DFT results

With PET-OMat-S (machine-learned potential), we obtain for Hf2Zr3NbN6 (P4mm, No. 99) a formation energy of -1.7 eV atom⁻¹.
As measured, BiF3 (phase not stated) has a formation enthalpy of -217.6 kcal/mol (298 K). Calculations on BiF3 (Cmcm, No. 63) with optPBE-vdW (remark: doubtful: it includes the strain energy of another functional's geometry) yield a formation energy of -2.6 eV atom⁻¹.
Calculations on SrCuBi (P-6m2, No. 187) with r2SCAN+rVV10+SOC (remark: doubtful: it includes the strain energy of another functional's geometry) yield a formation energy of -0.6 eV atom⁻¹.
With DFT (PBEsol), we obtain for CoPt2Al4 (R-3m, No. 166) a formation energy of -0.9 eV atom⁻¹.
With r2SCAN meta-GGA, we obtain for CaPt3PdB (P6/mmm, No. 191) a formation energy of -0.7 eV atom⁻¹.
With r2SCAN+SOC, we obtain for HfZrAg (P4/mmm, No. 123) (remark: doubtful: it includes the strain energy of another functional's geometry) a formation energy of -0.1 eV atom⁻¹.
Calculations on BiSbSeTe2 (P2/m, No. 10) with r2SCAN+rVV10 (remark: doubtful: it includes the strain energy of another functional's geometry) yield a formation energy of -0.3 eV atom⁻¹.
With OFR2, we obtain for Rh2CuAl8 (C2/m) (remark: doubtful: it includes the strain energy of another functional's geometry) a formation energy of -0.5 eV atom⁻¹.